Si$_{2}$H$_{6}$* → 2 SiH$_{3}$* on O-precovered Mo(110) (8.0 O/nm²), slab cell with a surface area of 1.12 nm² / harmonic transition-state theory on r2SCAN+rVV10//rev-vdW-DF2 (remark: the same calculation in rev-vdW-DF2 missed its lab check on clean surfaces' barriers; the layer rearranges into a higher form than its reference, and a lower one may exist; an adsorbed state may be short-lived) / log10 of the backward rate constant in s⁻¹ (300 °C, per site at unit coverages): 3.6